AuNi2Si (#123) by SevenNet-0 (machine-learned potential) -> average volume per atom 12.6 Å³ per atom
HgCu2SiSe3S (#8) by r2SCAN meta-GGA -> orientationally averaged effective hole mass (harmonic average) 0.267 m0, highest Γ-point phonon frequency of the simulation cell 462.9 cm-1, mixing enthalpy with respect to I-42m Cu2HgSiS4 and I-42m Cu2HgSiSe4 2.892 meV per atom
SrCaAg2Cl6 (#146) by r2SCAN meta-GGA -> static k value 7.6
AlSc2In (Cmcm) by DFT (PBEsol) -> K_0 77 GPa